Calculated properties

[PET-MAD-S 1.6 (machine-learned potential)] orthorhombic zinc silicon nitride (Pna2₁, #33): volume = 10 Å³/atom